Simulation summary

| Formula | Space group | Case | Method | Remark | Result | lab value |
|---|---|---|---|---|---|---|
| B1 zinc oxide | - | (001) face, 8.5 Å slab | GGA-PBE | - | surface energy 0.60 J/m2 | - |
| NaLiBi2O6 | No. 155 | - | mBJ | - | mean electron effective mass 0.70 m_e | - |
| germanium carbide | No. 44 | - | vdW-DF-cx | doubtful | density of states within about 0.2 eV of the Fermi level 0.318 states/eV per atom | - |
| face-centered cubic actinium | - | (110) face, 9.8 Å slab | GGA-PBEsol | doubtful | density of states within about 0.2 eV of the Fermi level 1.765 states/eV per atom | - |
| AuAg2 | No. 164 | (10-11) face, 4.8 Å slab | GGA-PBE | - | density of states within about 0.2 eV of the Fermi level 0.313 states/eV per atom | - |
| PtGa | - | (001) slab, ≈8 Å thick, Pt → Al substitution at the outermost Pt sites | GGA-PBE | doubtful | work function 4.04 eV | - |
| tungsten | - | - | GGA-PBE | - | density of states within about 0.2 eV of the Fermi level 0.445 states/eV per atom; mean Fermi velocity 8.206 10⁵ m/s | - |
| PdAu | No. 166 | - | SCAN | doubtful | density of states within about 0.4 eV of the Fermi level 0.629 states/eV per atom | - |
| Mo2TeSe3 | - | atomically thin sheet | revPBE | doubtful | work function 4.54 eV | - |
| Pb6S3SeTe2 | No. 10 | - | HSE06 hybrid DFT | - | computed widest gap near the Fermi level 0.641 eV; computed gap between filled and empty levels 0.641 eV | - |
| In4SbAs3 | No. 215 | - | GGA-PBE | doubtful: the k-mesh, or the interpolation on it, may be too coarse | shear modulus (Hill average) 17.63 GPa; Young's modulus (Hill average) 46.76 GPa; Poisson's ratio (Hill average) 0.326; Vickers hardness (empirical estimate) 2.662 GPa; longitudinal speed of sound in a polycrystal 3.596 km/s; transverse speed of sound in a polycrystal 1.826 km/s | - |
| Ba3P4 | Cc | neutral Ba interstitial, 28-atom cell | GGA-PBE | - | computed widest gap near the Fermi level 0.357 eV; computed gap between filled and empty levels 0.357 eV | - |
| rutile MgF2 | P42/mnm | - | PBE0@PBE | - | computed band gap 9.91 eV | band gap 12.0 eV |
| In9Al2GaAs12 | No. 8 | - | r2SCAN meta-GGA | doubtful: it includes the strain energy of another functional's geometry | formation energy -0.41 eV/atom | - |
| Si5C3 | P-43m | B substituting for Si (next to 4 Si), 1 in 20 | GGA-PBE | doubtful: it includes the strain energy of another functional's geometry | substitution energy -1.70 eV | - |
| 4H-tin disulfide | - | neutral S vacancy (V_S) (site 1 of 2), 24-site supercell | PBE+D3(BJ) | - | mean outward shift of the defect site's first shell of neighbours 0.012 Å; largest shift of a host atom 0.672 Å | - |
| sudburyite (palladium antimonide) | No. 194 | Sn-on-Sb substitution (Sn_Sb), 1 of 16 replaced | DFT-LDA | doubtful | substitution energy -0.16 eV | - |
| WMoSTe3 | No. 156 | neutral Mo on the W site (Mo_W), 24-atom supercell, referenced to the pure elements | rev-vdW-DF2 | - | formation energy -0.47 eV | - |
| MgZn4O5 | Imm2 | neutral Zn vacancy (site 2 of 2), 30-atom cell | GGA-PBEsol | doubtful: the moment doesn't fit the electron count, so bands are partly filled on this k-mesh | net spin moment of the cell 1.778 μB; largest spin moment on one atom 0.243 μB | - |
| HfZrSi2 | - | (001) slab, thickness ≈ 12 Å, indices referred to the ordered cell, Sc substituted for the outermost Zr | r2SCAN meta-GGA | - | density of states within about 0.2 eV of the Fermi level 0.542 states/eV per atom | - |
| K2NaAlAs2 | No. 72 | - | GGA-PBE | - | volume 28.0 Å³/atom | - |
| 2H-molybdenum disulfide | - | neutral Mo vacancy (V_Mo), +2% biaxial strain in the (0001) plane, 24-atom supercell | PBE+D3(BJ) | - | mean outward shift of the defect site's first shell of neighbours 0.014 Å; largest shift of a host atom 0.045 Å | - |
| Ag2AlGaTe4 | No. 82 | - | r2SCAN meta-GGA | - | volume 30.6 Å³/atom | - |
| CoFe | No. 187 | (11-20) face, 4.9 Å slab | DFT-LDA | doubtful | density of states within about 0.2 eV of the Fermi level 2.818 states/eV per atom | - |